DFT results

MnZn4 (Im-3m), uniaxial [001] strain of +2%, laterally clamped; PET-OMat-S (machine-learned potential) (remark: not the ground state); energy relative to the unstrained structure 1.509 meV per atom; applied uniaxial stress (σ > 0 for tension) 1.240 GPa
Zn2PCl (P3m1), +1.5% biaxial strain in the (0001) plane; PET-OMAD-S+D3(BJ) (machine-learned potential); energy relative to the unstrained structure 4.404 meV per atom; half-trace of the in-plane stress tensor (compression negative) 2.193 GPa
Sc2AlN3 (Immm), (001) in-plane biaxial strain of -3%; GGA-PBEsol; energy relative to the unstrained structure 31.45 meV per atom; half-trace of the in-plane stress tensor (compression negative) -16.75 GPa
CaMgZn4As4 (P2/m), shear strain of +2.25% between the [100] and [010] directions; PET-MAD-S 1.6+D3(BJ) (machine-learned potential); energy relative to the unstrained structure 0.724 meV per atom; τ 0.521 GPa
mullite-type Bi2Al4O9, (001) in-plane biaxial strain of +1%; PET-OMAD-S (machine-learned potential); energy relative to the unstrained structure 2.003 meV per atom; half-trace of the in-plane stress tensor (compression negative) 2.359 GPa
CsNiCl3-type CsCdBr3, uniaxial strain ∥ [11-20]: +1%; PET-OMAD-S (machine-learned potential); energy relative to the unstrained structure 0.220 meV per atom; applied uniaxial stress (σ > 0 for tension) 0.206 GPa
ordered PbZr0.5Ti0.5O3 (I4mm), (001) in-plane biaxial strain of +2%; PET-OMAD-S (machine-learned potential); energy relative to the unstrained structure 7.324 meV per atom; half-trace of the in-plane stress tensor (compression negative) 4.437 GPa
MgHgS2 (R3m), -2.4% biaxial strain in the (0001) plane; DFT-LDA; energy relative to the unstrained structure 8.855 meV per atom; half-trace of the in-plane stress tensor (compression negative) -2.473 GPa
Sr3Ti2SnO9 (P4/mmm), uniaxial strain ∥ [001]: -1.6%; rigid-ion Morse (force field); energy relative to the unstrained structure 2.163 meV per atom; applied uniaxial stress (σ > 0 for tension) -3.526 GPa
ordered Hf0.5Zr0.5Cl4 (P2), biaxially strained by +2% in the (100) plane, cell otherwise fixed; MACE-MPA-0+D3(BJ) (machine-learned potential); energy relative to the unstrained structure 1.767 meV per atom; half-trace of the in-plane stress tensor (compression negative) 0.450 GPa
LiAgGeO3 (Pmm2), uniaxial strain ∥ [001]: +1%; GGA-PBE; energy relative to the unstrained structure -0.041 meV per atom; applied uniaxial stress (σ > 0 for tension) 0.185 GPa
LaCu2Sn2 (P4/nmm), +1.5% uniaxial strain along [001]; GGA-PBE; energy relative to the unstrained structure 1.022 meV per atom; applied uniaxial stress (σ > 0 for tension) 1.072 GPa